Simulation summary

(110)-oriented CoFeSi<sub>2</sub> surface in P2<sub>1</sub> by DFT (r2SCAN) -> surface energy 2.23 J/m2